r2SCAN+rVV10+SOC predicts that a neutral Cu vacancy in Pt2Cu2Al (R-3m) (35-atom cell) has a density of states within about 0.4 eV of the Fermi level of 0.557 states/eV per atom.
MS-PBEl predicts that Ba2GeO4(0 0 1) (I4/mmm, no. 139) (film 6.5 angstroms in thickness) has an ionization energy of 2.81 eV.
DD-RSH-CAM predicts that a neutral Sb-on-In antisite in InAl3P2Sb2 (P3m1) (32-atom cell) has a calculated widest gap near the Fermi level of 0.341 eV and a calculated gap between filled and empty levels of 0.341 eV.
PBEsol gives a neutral W vacancy in WCl4 (C2/m) (40-atom cell) a net spin moment of the cell of 0.000 μB and a largest spin moment on one atom of 0.000 μB.
r2SCAN gives CsRb2Ag3AsP (R3m) an electron effective mass of 0.34 electron masses.
r2SCAN predicts that Rb2PdH2 (I4/mmm) has a volume of 23.7 Å³ per atom.
r2SCAN-L gives Au7AgIn6Sn2 (Pmm2, no. 25) a density of states within about 0.4 eV of the Fermi level of 0.325 states/eV per atom.
PBEsol predicts that Ba2MgGa4Al3 (P-4m2, no. 115) has a density of states within about 0.4 eV of the Fermi level of 0.308 states/eV per atom.
PBEsol predicts that Br substituting for Te (4-fold site) in Cr4VTe8 (P-3m1) (1 in 16) has a substitution energy of -0.30 eV.
HSE12s gives BaPt3(10-10) (R-3m, no. 166) (film 7.9 angstroms in thickness) (remark: doubtful: it includes the strain energy of another functional's geometry) a surface energy of 1.40 J/m².
LDA predicts that aluminum on the tin site (next to 1 Ge and 3 Sn) in Sn3Ge7Si2 (P3m1, no. 156) (on 1 of 9 sublattice sites) (remark: doubtful) has a density of states within about 0.4 eV of the Fermi level of 0.117 states/eV per atom.
optB86b-vdW predicts that MgMnP (P4/nmm, no. 129) has a density of states within about 0.2 eV of the Fermi level of 0.398 states/eV per atom, a spin polarisation near the Fermi level of 23.10 % and a largest spin moment on one atom of 2.022 μB.
r2SCAN+rVV10 gives iron on the ruthenium site in YRu2Ga2C (P4/mmm, no. 123) (on 1 of 8 sublattice sites) a substitution energy of 0.82 eV.
DD-RSH-CAM gives yttrium on the scandium site in wolframite-type ScTaO4 (on 1 of 4 sublattice sites) a calculated widest gap near the Fermi level of 7.146 eV and a calculated gap between filled and empty levels of 7.146 eV.
HSE06 gives a neutral Ti vacancy (site 1 of 3) in Ti3TaAl8 (Amm2) (36-atom cell) a density of states within about 0.4 eV of the Fermi level of 0.296 states/eV per atom.
evGW0@r2SCAN predicts that rhombohedral Bi2Se3 (R-3m, no. 166) has a calculated widest gap near the Fermi level of 0.597 eV and a calculated gap between filled and empty levels of 0.597 eV. Measurements on it find a band gap of 0.27 eV (tetradymite, 298 K).